DFT results

Within PBEsol, WMoGeSi3 (Cm) is found to have a density of states within about 0.4 eV of the Fermi energy of 0.159 states/eV per atom.
A neutral Ge-on-Si antisite (site 4 of 6) in Ge2Si3 (Imm2) (30-atom cell) was studied in HSEsol, where its calculated width of the largest electronic gap close to E_F equals 0.892 eV and its calculated energy of the lowest unoccupied state relative to the highest occupied state equals 0.892 eV.
The (11-20) surface plane of Zn2AsBr (R3m) (8.1 Å slab) was studied in HSE06, where its calculated E_gap equals 2.11 eV.
Within PBEsol, neutral oxygen at an interstitial site (O(i)) in B4 MgS (in-plane strain: +1.6% biaxial, plane: (0001), cell size: 36 atoms, μ_S at the S-rich limit) is found to have an energy of formation of -0.87 eV.
Within PBEsol, ordered Sc0.5In0.5N (R-3m) (remark: doubtful: it includes the strain energy of another functional's geometry) is found to have a heat of formation of -0.94 eV atom⁻¹.
A neutral vacancy on the nitrogen sublattice (V(N)) (next to 3 Si) in Zr3Si3N8 (R3) (28-site supercell) was studied in HSE06, where its calculated width of the largest electronic gap close to E_F equals 1.617 eV, its calculated energy of the lowest unoccupied state relative to the highest occupied state equals 0.000 eV, its net μ_spin per cell equals 1 μB and its maximum local spin moment equals 0.080 μB.
Within PBE, the (11-20) surface of ZrTe (P-6m2) (3.8 Å film) is found to have an average nearest-neighbour interatomic distance of 2.958 Å, a geometric slab thickness excluding atomic radii of 3.011 Å and a minimum interatomic distance of 2.958 Å.
The (010) surface plane of YTaSi2 (Pmc2_1) (5.3 Å slab) was studied in PBEsol, where its specific surface energy equals 1.76 J/m2.